crystal, space group, method, result
FrRb(O2)2, C2/m, r²SCAN, effective density of states in the valence band at 300 K 2.8e+20 cm⁻³; energy separation to the next valence band of the same spin 0.12 eV; absolute energy difference between the majority- and minority-spin VBMs 0.56 eV
NaLa(SeO3)2, P21/c, r2SCAN+SOC, valence-band spin splitting 0.00 meV; linear-in-k valence-band spin-splitting parameter 0.00 eV Å; spin splitting of the conduction band 0.00 meV; k-linear conduction-band spin-splitting coefficient 0.00 eV Å
Au2O2(SO4), Pc, r²SCAN, "m*_h,b 4.8 m0; m_h* at 8° from [10−1] 7.4 m0; m_h* at 13° from [101] 16 m0"
C6H10, P-1, r2SCAN+rVV10, m_h* at 9° from [10−1] 1.8 m0; effective mass of holes at 21° to the b-axis 7.8 m0